{"compound": "W2NiRu", "space_group": "P4/mmm", "method": "r²SCAN", "formation enthalpy [eV/atom]": 0.03}
{"compound": "Na2CaBr4", "space_group": "I4/mmm", "method": "r2SCAN+rVV10", "formation enthalpy [eV/atom]": -2.00}
{"compound": "Ta9Zn", "space_group": "Cmmm", "method": "r²SCAN", "formation enthalpy [eV/atom]": 0.02}
{"compound": "Ba3Ge2Bi3(OH)3", "space_group": "C2/m", "method": "r2SCAN+rVV10", "formation enthalpy [eV/atom]": -1.15}
{"compound": "Ra2B2O5", "space_group": "P21/c", "method": "r²SCAN", "formation enthalpy [eV/atom]": -2.89}
{"compound": "TeSeO4", "space_group": "Ima2", "method": "r²SCAN", "formation enthalpy [eV/atom]": -0.90}
{"compound": "LiIn2AsTeSe", "space_group": "Imm2", "method": "r2SCAN+rVV10", "formation enthalpy [eV/atom]": -0.70}
{"compound": "Cu3Au4Al7O14", "space_group": "R-3m", "method": "r²SCAN", "formation enthalpy [eV/atom]": -2.17}
{"compound": "TmZrGa4", "space_group": "C2/m", "method": "r²SCAN", "formation enthalpy [eV/atom]": -0.66}
{"compound": "Cd12Zn4OTe15", "space_group": "R3m", "method": "HSEsol", "formation enthalpy [eV/atom]": -0.55}
{"compound": "K2SrCu4O8", "space_group": "Immm", "method": "r²SCAN", "formation enthalpy [eV/atom]": -1.25}
{"compound": "ZnBe2O3", "space_group": "Cmc2_1", "method": "r²SCAN", "formation enthalpy [eV/atom]": -2.51}
{"compound": "Li2Ga2TiGeO8", "space_group": "P2_12_12_1", "method": "r²SCAN", "formation enthalpy [eV/atom]": -2.35}
{"compound": "Be2Sn3Se3S3Br4", "space_group": "P2/m", "method": "r²SCAN", "formation enthalpy [eV/atom]": -0.73}
{"compound": "Cs2Ti3O6", "space_group": "P-1", "method": "r²SCAN", "formation enthalpy [eV/atom]": -2.84}
{"compound": "Ti3AlC", "space_group": "Pm-3m", "method": "r²SCAN", "formation enthalpy [eV/atom]": -0.67}